1. monoclinic SrZnF5 (C2/c), point defect K_Sr, on 1 of 4 sublattice sites: r²SCAN+D4+SOC (remark: doubtful: it includes the strain energy of another functional's geometry) substitution energy 7.14 eV
2. rhombohedral La2RhSe (R-3m), point defect S_Se, on 1 of 7 sublattice sites: DFT-PBEsol substitution energy -0.26 eV
3. cubic Zr7Te (Fm-3m), point defect Cl_Te, on 1 of 4 sublattice sites: DFT (r2SCAN) substitution energy 1.89 eV
4. tetragonal Ti2CuH2 (I4/mmm), point defect Au_Cu, on 1 of 5 sublattice sites: r²SCAN+rVV10 substitution energy -0.54 eV
5. monoclinic Sc3Fe8Ga (Cm), point defect Co_Fe (site 1 of 4), on 1 of 24 sublattice sites: r²SCAN+rVV10 (remark: doubtful: it includes the strain energy of another functional's geometry) substitution energy -0.43 eV
6. Cu2HgSnTe4 (I-42m), Si substituting for Cu, 1 in 8: MACE-MPA-0 (machine-learned potential) substitution energy 1.52 eV
7. α′-Ag3In (Pm-3m), Sr substituting for Ag, 1 in 24: r²SCAN+SOC (remark: doubtful) substitution energy 0.16 eV
8. trigonal Zr4S2Se5Te (P3m1), point defect As_S (site 1 of 2), on 1 of 6 sublattice sites: DFT (r2SCAN) (remark: doubtful: it includes the strain energy of another functional's geometry) substitution energy 2.68 eV
9. In3Te4 (R-3m), Sr substituting for In (site 1 of 2), 1 in 12: r²SCAN+D3(BJ) substitution energy -2.34 eV
10. orthorhombic Si2GeSn (Pmm2), point defect Sb_Sn (next to 2 Ge and 2 Sn), on 1 of 8 sublattice sites: DFT (r2SCAN) substitution energy 0.47 eV
11. InAl3As2Sb2 (Cm), Hg substituting for In, 1 in 4: vdW-DF (remark: doubtful: it includes the strain energy of another functional's geometry) substitution energy 1.13 eV
12. V2SiO5 (I41/amd), Cd substituting for V, 1 in 8: DFT (r2SCAN) substitution energy 3.14 eV
13. hexagonal BaAuGe (P63/mmc), point defect Zn_Au, on 1 of 8 sublattice sites: TM (remark: doubtful: it includes the strain energy of another functional's geometry) substitution energy 0.25 eV
14. orthorhombic Mo3NiB3 (Cmcm), point defect Cr_Mo (15-fold site), on 1 of 18 sublattice sites: DFT-PBEsol substitution energy 0.39 eV
15. orthorhombic SiS2 (Ibam), point defect Ru_Si, on 1 of 16 sublattice sites: hybrid DFT (HSE06) (remark: doubtful: it includes the strain energy of another functional's geometry) substitution energy 2.69 eV
16. tetragonal Nb3Au2 (I4/mmm), point defect Ru_Nb (next to 2 Au and 12 Nb), on 1 of 15 sublattice sites: DFT (LDA) (remark: doubtful: it includes the strain energy of another functional's geometry) substitution energy 0.30 eV